Ru$_{2}$PtNi (P4mm, #99), +1.2% biaxial strain in the (001) plane; DFT-PBEsol; average DOS within approximately ±0.2 eV of the Fermi level: 1.306 states/eV per atom; average electron speed at the Fermi level: 3.495 10⁵ m/s; energy relative to the unstrained structure: 5.412 meV atom⁻¹; direction-averaged in-plane stress σ$_{ip}$ (positive for tension): 4.921 GPa
Sb$_{2}$Te$_{3}$ (R-3m, #166), -0.75% uniaxial strain along [11-20]; PET-OMAD-S+D3(BJ) (machine-learned potential); lowest optical-branch frequency at the BZ center (negative for an imaginary mode): 57.26 1/cm
MgVAsO$_{6}$ (Cm, #8); vdW-DF; heat of formation: -2.0 eV per atom
Li2VNbO6 (R-3); DFT (r2SCAN); effective mass of electrons: 0.60 m_0
ScBi$_{2}$AlO$_{6}$ (P-6m2, #187); HSEsol; calculated lowest direct bandgap: 2.649 eV
cubic SrTiO$_{3}$ (Pm-3m, #221); hybrid DFT (HSE06); calculated electronic band gap: 3.2 eV; vs measured: band gap = 3.3 eV (perovskite)
NiAgCu$_{2}$ (R3m, #160), +2% uniaxial strain along [0001]; MACE-MPA-0 (machine-learned potential); mean atomic volume: 14 Å³ per atom
CaMg$_{2}$Sb$_{2}$ (P-3m1, #164), on the lattice of CaMg2Bi2; PET-OMAD-S (machine-learned potential); Voigt–Reuss–Hill shear modulus: 23.21 GPa; E$_{Hill}$: 55.89 GPa; stiffness matrix element C11: 66.05 GPa; stiffness matrix element C12: 19.26 GPa; stiffness matrix element C13: 14.55 GPa; stiffness matrix element C33: 56.26 GPa
Cd$_{3}$In$_{2}$GeO$_{8}$ (Cm, #8), +2.25% biaxial strain in the (001) plane; PW91 (remark: doubtful: the gap is so narrow that the bands may be crossed or inverted); calculated electronic band gap: 0.1 eV
CuCoMnO4 (Cmcm); PBE+U; unit-cell parameter a: 5.610 Å; unit cell dimension b: 8.657 Å; lattice parameter c: 6.251 Å
hexagonal YAlO$_{3}$ (P6$_{3}$/mmc, #194); DFT-PBEsol; density: 4.665 g cm⁻³; nearest-neighbor distance averaged over all atoms: 1.931 Å; unit-cell parameter a: 3.444 Å; lattice parameter c: 11.36 Å; smallest separation between any aluminum atom and another atom: 1.809 Å; vs measured: a = 3.68, c = 10.52 Å ((1,0)-type); YAlO3 (perovskite, Pnma): density = 5.37 g/cm³ (single crystal)
Na$_{2}$VNO$_{6}$ (R32, #155); DFT-PBE (remark: doubtful: it includes the strain energy of another functional's geometry); heat of formation: -1.4 eV per atom